DFT results

- intermetallic Y<sub>2</sub>Pd<sub>2</sub>Au(100) (P4/mbm), 7.4 Å thick film: DFT-PBEsol surface energy per unit area 1.4 J m⁻²
- intermetallic YAgAl (P31m), V<sub>Y</sub><sup>0</sup> center, periodic cell with 54 atoms: HSE12s D(E) averaged from about 0.4 eV below to about 0.4 eV above E<sub>F</sub> 0.480 states/eV per atom
- Bi<sub>2</sub>Sb<sub>2</sub>S<sub>3</sub>Te<sub>3</sub>, sheet: DFT (r2SCAN) lattice parameter a 4.155 Å, lattice parameter b 7.112 Å, z<sub>max</sub> − z<sub>min</sub> of the atomic positions 7.737 Å
- PtAgO<sub>2</sub> (platinum silver oxide) (C2/m), (010) slab, 7.7 Å thick film: mBEEF theoretical E<sub>gap</sub> 0.0 eV
- intermetallic Mg<sub>5</sub>CuZn<sub>4</sub> (P4/mmm), O<sub>i</sub><sup>0</sup> center, periodic cell with 40 atoms: BEEF-vdW D(E) averaged from about 0.4 eV below to about 0.4 eV above E<sub>F</sub> 0.296 states/eV per atom
- Hf<sub>2</sub>ZrSiC<sub>4</sub> (P3m1): DFT (r2SCAN) volume 15 Å³/atom
- TaMoB (Cmcm), (001) surface, 4.7 Å film: hybrid DFT (HSE06) E<sub>vac</sub> − E<sub>F</sub> 4.0 eV
- La3NPSb (P21/m), Ce substituting for La (16-fold site), 1 in 12: DFT-PBEsol (remark: doubtful) total spin magnetic moment of the cell 0.320 Bohr magnetons, highest spin moment of any atom 0.101 Bohr magnetons